Computed values

| formula | case | theory | distance from the Gd atom to its nearest neighbour, P (charge +1) [Å] | displacement of the Gd atom from the lattice site (charge +1) [Å] | distance from the Gd atom to its nearest neighbour, P (charge 0) [Å] | displacement of the Gd atom from the lattice site (charge 0) [Å] |
|---|---|---|---|---|---|---|
| zincblende boron phosphide | gadolinium substitutional on boron (Gd_B) | r2SCAN meta-GGA | 2.44 | 0.81 | 2.48 | 0.81 |